## layered hexagonal AlN alloyed with Li and Ta (8.33% and 8.33% of the cation sublattice, respectively), flat layers imposed, stress-free, one quasi-random Al40Li4Ta4N48 cell
DFT-PBEsol results
remark: not checked against measurements
energy relative to the wurtzite phase: 45.1 meV per formula unit

## the second intermediate in the aqueous cleavage of the Si-Si bond of SiF3-SiF3 (a cluster model of silicon) by water, 3 further explicit waters, in pure water, associative path; at this point: adduct
ωB97M-V/SMD//B3LYP-D4 results
Si-Si Wiberg bond order (bond to the leaving group): 0.80
intrinsic atomic orbital charge on the central Si: 1.64 e
intrinsic atomic orbital charge on the leaving Si: 1.55 e
Si-O Wiberg bond order (new bond): 0.68

## zinc-blende ZnSe [#216], Li(Zn)-Cl(Se), charge 0, C3v symmetry, local vibrational mode: the 2nd highest of 2
HSE06 at r2SCAN's lattice results
harmonic wavenumber (64-site cell, one k-point): 284 cm-1

## layered hexagonal AlN alloyed with Zn and Sn (25% and 25% of the cation sublattice, respectively), flat layers imposed, stress-free, one quasi-random Al24Zn12Sn12N48 cell
r2SCAN+rVV10 results
mean Bader charge of Al: 2.51 e
mean Bader charge of Zn: 1.14 e
mean Bader charge of Sn: 2.13 e
mean Bader charge of N: -2.07 e

## hexagonal gallium mononitride, v(Ga)-Mg(Ga), net spin 2 μB at charge -2 and 1 μB at charge -3
r2SCAN + one-dimensional multiphonon theory with HSE06 coupling results
remark: the pair isn't bound at some charges; from an extrapolated curve; other routes probably dominate; such values missed their lab check badly, and real capture can be far faster
direct multiphonon capture cross-section at 300 K (hole capture at charge -3): 2.2e-22 cm²

## pristine copper (111) substrate, surface Cu atom (bonded to 9 Cu, and to C of the adsorbate; level with the adsorbate-free surface's top heavy atom) beside intact adsorbed dicobalt hexacarbonyl tert-butylacetylene, coverage 0.67 per nm²
r2SCAN ΔSCF on r2SCAN+rVV10 geometries results
remark: its lab check passed, but had no case like this; partly dissociated, with a bond stretched by over 18%
core-level Cu 2p3/2 binding energy (from the Fermi level, calibrated to one measured line): 932.71 eV
core-level Cu 2p3/2 binding-energy shift (relative to the substrate's own line): -0.09 eV
initial-state part of the Cu 2p3/2 shift (relative to the substrate's own line): -0.18 eV
final-state (screening) part of the Cu 2p3/2 shift (relative to the substrate's own line): 0.09 eV

## Ni2Si [Pnma], Be migration by the vacancy mechanism, on Ni's site, paired with a vacancy of Ni, axes b < a < c
RPBE on r2SCAN geometries results
remark: the same calculation in r2SCAN missed its lab check
activation energy of diffusion at a fixed vacancy concentration: 0.86 eV

## (0001) surface of β-Si3N4 bearing 6.0 NH2 and 6.0 NH per nm², recoil ejection of N from the surface, kick along the outward normal to the N atom, which has 3 N-Si bonds to the surface and lies 2.10 Å below the highest atom, 1.50 nm² cell at 0 K, one trajectory after a recoil of 13.11 eV
r2SCAN molecular dynamics results
gain in potential energy (at 4.08 fs): 1.42 eV
gain in potential energy (at 8.67 fs): 5.25 eV
gain in potential energy (at 13.68 fs): 8.57 eV
gain in potential energy (at 23.83 fs): 10.60 eV
gain in potential energy (at 38.83 fs): 11.98 eV
gain in potential energy (at 67.33 fs): 11.57 eV